Computed values

Task: estimate the HSE result for Ru incorporated on the Ti sublattice (RuTi) in antiferrodistortive O3SrTi (charge +2, spin 1, about C1 symmetry, nucleus: Ru with 6 O at 1.86 to 1.97 Å, part of the defect and with the most spin) (remark: not checked against measurements; some of the distortion may be the host's own).
Answer: quadrupole coupling eQVzz/h of ¹⁰¹Ru -88.4 MHz and field-gradient asymmetry η 0.06